Computed values

RPBE//rev-vdW-DF2 gives CHC adsorbed on Mo(110) (1.12 nm² cell) an average formation energy per adsorbed species at 6.2 per square nanometre, relative to CH4 and H2 in the gas phase of 2.11 eV and an average formation energy per adsorbed species at 7.1 per square nanometre, relative to CH4 and H2 in the gas phase of 2.23 eV.